* CaPuO2I (No. 11): DFT (r2SCAN) C44 39.7 GPa, C55 17.7 GPa, C66 7.9 GPa, C15 -3.4 GPa, C25 -8.1 GPa, C35 -10.5 GPa
* ZrNiRhIn (No. 216): DFT (r2SCAN) total magnetic moment per atom 0.0 μB/atom
* Sc3Mn2PdGe3 (No. 38): DFT (r2SCAN) (remark: metallic, and in good metals electrons carry most of the heat) bulk/shear modulus ratio 1.57, longitudinal wave speed c_L 5.61 km/s, transverse elastic wave velocity v_t 3.29 km/s, Debye-averaged speed of sound 3.65 km/s, Debye temperature θ_D 420 K, minimum lattice contribution to the thermal conductivity 1.0 W/mK
* Hf2Ni9Ge (P4/mmm): DFT (r2SCAN) V_zz at the Hf nucleus 2.04 ×10²¹ V/m², η of the EFG at Hf 0.00, abs(C_Q) for Hf 166 MHz, position of the highest-frequency peak in the hafnium NQR spectrum 35.6 MHz, V_zz at the Ge nucleus 0.39 ×10²¹ V/m², η of the EFG at Ge 0.00